DFT results

Calculations on a vacant oxygen site near the boundary between the HfO2 overlayer and gallium-terminated GaAs(001) (4.4 Å into the amorphous HfO2 from interface 2, the lower cation-terminated (001) face of GaAs against HfO2, at a site bonded to 3 Hf) with HSE (remark: one site in one model; this method missed its lab check) yield an isotropic Hf-177 hyperfine coupling of the atom with the most spin (charge state +1) of 149.9 MHz. With HSE06+D3(BJ), we obtain for a vacant O site near the amorphous HfO2/monolayer WSe2 interface (2.0 Å into the amorphous HfO2 from interface 1, at a site bonded to 3 Hf) (remark: one site in one model; this method missed its lab check) an isotropic Hf-177 hyperfine coupling of the atom with the most spin (charge state +1) of 240.8 MHz. Calculations on an O vacancy close to the o-HfO2(100)/a-SiO2 heterointerface (0.4 Å into the orthorhombic HfO2 from interface 2, at a site bonded to 2 Hf) with HSE (remark: one site in one model; this method missed its lab check) yield an isotropic Hf-177 hyperfine coupling of the atom with the most spin (charge state -1) of -25.6 MHz. With HSE, we obtain for an O vacancy with 2 N in place of 2 O beside it near the interface of orthorhombic Hf0.5Zr0.5O2(100) on amorphous Al2O3 (0.7 Å into the amorphous Al2O3 from interface 1) (remark: one site in one model; this method missed its lab check) an isotropic Hf-177 hyperfine coupling of the atom with the most spin (charge state -1) of 181.2 MHz.